r2SCAN+U predicts that Ca5 Fe1 O6 (space group C2/m, monoclinic) has an electron effective mass m_n* (density of states) of 1.8 m₀, an effective DOS N_c (T = 300 K) of 6e+19 cm^-3, a gap to the next-higher conduction band in the same spin channel of 0.32 eV, an effective hole mass of 28 m₀, a m_dh* of 18 m₀ and a valence-band effective DOS at 300 K of 1.9e+21 cm^-3.